We ran MACE-MPA-0 (machine-learned potential) on v_S^{×} (site 1 of 8) in trigonal VW2NbS8 (P3m1) (36-atom cell, from the pure elements) (remark: doubtful: it includes the strain energy of another functional's geometry) and found that its formation energy is 2.87 eV. When V_Ru^{×} in tetragonal LaRu2Si2 (I4/mmm) (25-atom cell, from the pure elements) is calculated with SevenNet-l3i5 (machine-learned potential), the formation energy is 1.76 eV. When B_Al^{×} in trigonal AlBN2 (P3m1) (36-atom cell, from the pure elements) is calculated with optB86b-vdW (remark: doubtful: it includes the strain energy of another functional's geometry), the formation energy is 0.04 eV. We ran rev-vdW-DF2 on V_Hf^{×} in cubic Laves phase HfZn2 (24-atom cell, Zn-rich) (remark: doubtful: it includes the strain energy of another functional's geometry) and found that its formation energy is 0.95 eV. We ran SevenNet-0 (machine-learned potential) on a neutral Cu vacancy in W2NiCuAl4 (P4/mmm) (32-atom cell, from the pure elements) and found that its formation energy is 0.64 eV. We ran r2SCAN on a neutral Nb vacancy in HfTaNbC3 (Imm2) (30-atom cell, from the pure elements) and found that its formation energy is 5.17 eV. We ran PBE on H_i^{×} in trigonal In3AsSb2 (P-3m1) (24-atom cell, from the pure elements) (remark: doubtful: it includes the strain energy of another functional's geometry) and found that its formation energy is 0.69 eV. When a neutral Sn vacancy (next to 3 Si and 1 Sn) in Sn3Si5 (Amm2) (32-atom cell, Si-rich) is calculated with MACE-MPA-0 (machine-learned potential), the formation energy is 1.64 eV. When V_Si^{×} (site 2 of 3) in open-framework Si (Si24) (60-atom cell, from the pure elements) is calculated with Stillinger-Weber (force field), the formation energy is 2.86 eV. We ran PET-OMat-S (machine-learned potential) on Sn_i^{×} in monoclinic K5SnAs3 (P21/c) (36-atom cell, from the pure elements) and found that its formation energy is 1.16 eV. We ran r²SCAN+rVV10 on Nb_Ti^{×} in monoclinic TiNb2TaC4 (P2/m) (32-atom cell, from the pure elements) and found that its formation energy is 0.90 eV. We ran SevenNet-l3i5 (machine-learned potential) on V_In^{×} in rhombohedral InGaN2 (R3m) (28-atom cell, from the pure elements) and found that its formation energy is 5.99 eV. We ran r2SCAN on V_In^{×} in monoclinic Y2ScInN4 (C2/m) (32-atom cell, from the pure elements) (remark: doubtful: it includes the strain energy of another functional's geometry) and found that its formation energy is 5.62 eV. When a neutral As vacancy (site 2 of 4) in Ga5As4Sb (Cm) (30-atom cell, from the pure elements) is calculated with LDA (remark: doubtful: it includes the strain energy of another functional's geometry), the formation energy is 3.21 eV. We ran PBEsol on Ca_i^{×} in beta-CaGe2 (24-atom cell, Ca-rich) (remark: doubtful) and found that its formation energy is 1.71 eV. We ran r2SCAN on a neutral Mg vacancy (site 3 of 3) in Mg6ZnO7 (C2/m) (42-atom cell, from the pure elements) (remark: doubtful: it includes the strain energy of another functional's geometry) and found that its formation energy is 8.37 eV.